| Formula | Space group | Case | Theory | Remark | Result |
|---|---|---|---|---|---|
| Mo3Al intermetallic | Pm-3n | Al lattice sites left vacant at random, 12% of Al sites, equivalent to 3.1 per 100 total lattice sites | PBEsol | - | shortest distance from Al to the nearest Al 4.13 Å; shortest distance from Al to the nearest Mo 2.71 Å; shortest distance from Mo to the nearest Mo 2.36 Å |
| amorphous MoO3 with 4.1 OH per nm² (a model of molybdenum's native oxide) | - | reaction [C2H3O2]* + Hf(NMe2)4 → NMe2* + [C2H3O2]Hf(NMe2)3* (Hf(NMe2)4 = tetrakis(dimethylamido)hafnium) at a full inhibitor layer of acetic acid (bound by AcOH + OH* → C2H3O2* + H2O; 4.1 per nm²), 1.46 nm² cell, gas at 10 Pa | transition-state theory on rev-vdW-DF2//r2SCAN+rVV10 | not checked against measurements; a lower path may exist; a structure isn't fully relaxed; from a constrained structure, not a true saddle; includes a rearrangement of the surface; one patch of a glass that a learned potential made; the product can fall back, so it assumes a further step that takes 1 s; the reference layer relaxed to a lower form; with estimated vibrations | log10 of the net rate per site in s⁻¹, ignoring competing reactions (150 °C) -7.3; log10 of the net rate per site in s⁻¹, ignoring competing reactions (250 °C) -9.1; log10 of the net rate per site in s⁻¹, ignoring competing reactions (350 °C) -10.3 |
| reaction Al(MeCp)(CH3)2* → Al(MeCp)(CH3)* + CH3* on Al/Sc-terminated Al3Sc(111) | - | - | harmonic transition-state theory on RPBE//rev-vdW-DF2 | - | log10 of the forward rate constant in s⁻¹ (200 °C) 7.2; log10 of the forward rate constant in s⁻¹ (300 °C) 8.1; log10 of the forward rate constant in s⁻¹ (400 °C) 8.7; log10 of the backward rate constant in s⁻¹ (300 °C, per site at unit coverages) 8.1; log10 of the reaction probability per collision from the gas (300 °C) -10.8 |
| CF2 adsorbed on α-cristobalite SiO2(101) with 2.4 × 10¹⁴ OSiMe3 and 2.4 × 10¹⁴ OH per cm² | - | molecular adsorption, coverage 0.61 nm⁻² | RPA@PBEsol//r2SCAN+rVV10 | not checked against measurements; one of several forms of this termination; at best metastable, as a reacted form is lower in r2SCAN+rVV10 | adsorption energy (negative if bound) -0.22 eV |
| B segregated at the Σ9 (221)[1-10] symmetric tilt grain boundary in bcc Mo | - | solute concentration at the boundary of 1 atom/0.89 nm² | r2SCAN | not checked against measurements | free-surface segregation energy from an interstitial site in bulk Mo (negative if bound) (solute at its most stable site on either fracture surface) -2.29 eV |
| bilayer of H-MoSTe (Te-Mo-S from the bottom) on MoSe2 sliding from AbA BaB to AbA CbC stacking | - | stacking listed bottom to top, anions in uppercase, layers strained to a common in-plane lattice constant | rev-vdW-DF2 | not checked against measurements; sensitive to the choice of valence shells | interlayer binding energy (in AbA BaB stacking) 24.23 meV/Å²; sliding barrier (out of AbA BaB stacking) 40.18 meV per unit cell; sliding barrier per area (out of AbA BaB stacking) 4.216 meV/Å²; sliding barrier (out of AbA CbC stacking) 1.34 meV per unit cell; peak interlayer shear stress (out of AbA BaB stacking) 791 MPa |
| Be-doped rock-salt MgO (2 Be replacing Mg in 16 formula units) | - | one quasi-random atomic arrangement, (001) film strained +2% along both in-plane directions, symmetry P1, pseudo-cubic axes ordered a ≤ b | r2SCAN+rVV10 | not checked against measurements; includes local shifts around the defects | mean polar displacement of Mg along a 0.032 Å; mean polar displacement of Mg along b 0.020 Å; mean polar displacement of Mg along c 0.022 Å; ionic polarization from formal charges 20.4 μC/cm² |
| Ga-site-doped GaN (P63mc, [Mg]/([Mg]+[Ga]) = 2.78%, N_Mg = 1.2×10²¹ cm⁻³) | - | periodic charge-neutral doping, pristine r2SCAN lattice constants, SOC not included | TASK on r2SCAN geometries | not checked against measurements | shift of the valence band edge on doping (aligned at the host's cores) 0.061 eV; spectral weight kept by the valence band edge 94 %; share of the valence band edge on Mg 0.5 %; shift of the conduction band edge on doping (aligned at the host's cores) 0.102 eV; spectral weight kept by the conduction band edge 98 %; share of the conduction band edge on Mg 0.2 % |
| t-Hf0.5Zr0.5O2:Ba (P42/nmc) with 3.12% Ba on the cation sublattice and 1.56% charge-compensating V_O on the O sublattice | - | epitaxially strained to the (001) plane of the polar phase at +1% biaxial strain, in its own lowest-energy orientation, single Zr16Hf15BaO63 SQS | r2SCAN+rVV10 | the tetragonal cell is distorted, and is tetragonal only on average | effective coordination number of O 3.2; mean bond length of O 2.138 Å |
| nitrogen substituting for oxygen in amorphous indium gallium oxide with In:Ga = 1:5 | - | at an O site with original Ga–O bond lengths of 1.89, 1.93, 2.06 and 2.28 Å | HSE06 (relaxed in HSE06) | a learned potential made the glass; not checked against measurements, and a related check on crystals missed; the RPA puts such levels lower in energy; one site in one model; includes a lasting rearrangement of the glass | transition level below conduction band (+1/-1) 1.45 eV |
| ligand-exchange intermediate for HfF4(g) + Al(C2H5)3(g) → Hf(C2H5)F3(g) + Al(C2H5)2F(g) | - | singlet spin state, old bonds retained alongside the new | ωB97X-D3(BJ) | - | Al-F distance (bond that the reaction forms) 1.80 Å; Al-F Mayer bond order (bond that the reaction forms) 0.64 |
| chlorinated α-Al2O3(0001), with 5.1 terminal Cl and 5.1 bridging OH per nm² | - | band of the antisymmetric Al-O stretch of OH bonded to three Al (mixed with the skeletal bend at OH bonded to three Al; motion of the slab's own bonds; 7 modes per cell), 1.4 nm² cell | rev-vdW-DF2 | such values missed their lab check in r2SCAN+rVV10 | harmonic wavenumber (intensity-weighted mean) 633 cm-1 |